Simulation summary

La2Ni4CuSb3 (lanthanum nickel copper antimonide) (P-4m2); r2SCAN; colour CIELAB (L*) 73; colour CIELAB (a*) -2; colour CIELAB (b*) 5; colour CIELAB (C*) 5
BaYbCdSb2 (barium ytterbium cadmium antimonide) (Cmc21); r2SCAN+rVV10; colour CIELAB (L*) 70; colour CIELAB (a*) -4; colour CIELAB (b*) -2; colour CIELAB (C*) 5
ZnSn3Sb4 (zinc tin antimonide) (R3m); r2SCAN+rVV10; colour CIELAB (L*) 70; colour CIELAB (a*) -2; colour CIELAB (b*) -2; colour CIELAB (C*) 3
ScTa2B6 (P6/mmm); r2SCAN; colour CIELAB (L*) 77; colour CIELAB (a*) 1; colour CIELAB (b*) 3; colour CIELAB (C*) 3
YbCd(OH)2Br2 (P3m1); r2SCAN+rVV10; colour CIELAB (L*) 41; colour CIELAB (a*) -1; colour CIELAB (b*) 2; colour CIELAB (C*) 2
Hf2NiAs2 (hafnium nickel arsenide) (P63/mmc); r2SCAN; colour CIELAB (L*) 79; colour CIELAB (a*) -2; colour CIELAB (b*) 11; colour CIELAB (C*) 11
intermetallic Sr3Ni3Cu (Cmcm); r2SCAN; colour CIELAB (L*) 76; colour CIELAB (a*) 2; colour CIELAB (b*) 2; colour CIELAB (C*) 2
intermetallic LaYAu (Amm2); r2SCAN; colour CIELAB (L*) 80; colour CIELAB (a*) 0.00; colour CIELAB (b*) 5; colour CIELAB (C*) 5
Rh2MnSi (P4/mmm); r2SCAN; colour CIELAB (L*) 71; colour CIELAB (a*) 1; colour CIELAB (b*) 3; colour CIELAB (C*) 3
BaCu4F12 (barium copper fluoride) (Im-3m); r2SCAN; colour CIELAB (L*) 61; colour CIELAB (a*) -12; colour CIELAB (b*) 5; colour CIELAB (C*) 13
intermetallic AgAuZn3 (Cmcm); r2SCAN; colour CIELAB (L*) 88; colour CIELAB (a*) 0.00; colour CIELAB (b*) -1; colour CIELAB (C*) 1
Ca3GaP (calcium gallium phosphide) (Pnma); r2SCAN+rVV10; colour CIELAB (L*) 69; colour CIELAB (a*) 6; colour CIELAB (b*) 11; colour CIELAB (C*) 13
intermetallic MgIn3Bi2 (I41/amd); r2SCAN+rVV10; colour CIELAB (L*) 87; colour CIELAB (a*) 0.00; colour CIELAB (b*) -1; colour CIELAB (C*) 1
CaAu4Zn2Ga (R-3m); r2SCAN; colour CIELAB (L*) 85; colour CIELAB (a*) 4; colour CIELAB (b*) -6; colour CIELAB (C*) 7
Hf2TaRu5B2 (P4/mbm); r2SCAN; colour CIELAB (L*) 79; colour CIELAB (a*) 0.00; colour CIELAB (b*) -1; colour CIELAB (C*) 1
PtAgSb (F-43m); r2SCAN; colour CIELAB (L*) 71; colour CIELAB (a*) 26; colour CIELAB (b*) 13; colour CIELAB (C*) 29